Task: estimate the DD-r2SCANH with spin-orbit coupling result for Ca2CuGa3P4 [R3m, #160].
Answer: calculated band gap 0.70 eV